{"formula": "InPd5La4", "sg": "No. 123", "xc": "HSE06", "computed band gap [eV]": 0.00}
{"formula": "Hf4Ba5O13", "sg": "No. 139", "case": "uniaxial strain ε = +2% along [001]", "xc": "HSE06", "computed band gap [eV]": 5.11}
{"formula": "InAl5P2As4", "sg": "Cm", "xc": "GW (G0W0@PBEsol)", "computed band gap [eV]": 1.74}
{"formula": "Mo3C2", "sg": "No. 63", "lab value": "Mo3C2 (phase not stated): band gap 0 eV (metallic, no gap)", "xc": "HISS", "computed band gap [eV]": 0.00}
{"formula": "V2PtSe6", "sg": "No. 12", "case": "nonmagnetic calculation", "xc": "HSE06+D3(BJ)", "computed band gap [eV]": 0.00}
{"formula": "Rh2Nb", "sg": "No. 139", "xc": "TM", "computed band gap [eV]": 0.00}
{"formula": "C6H18N8O6S2", "sg": "P-1", "case": "-2.4% biaxial strain in the (001) plane", "xc": "HSEsol", "computed band gap [eV]": 4.19}
{"formula": "Ti4Se6TeS", "sg": "No. 1", "case": "lattice parameters set to Mo4Se6TeS values", "xc": "HISS+SOC", "computed band gap [eV]": 0.00}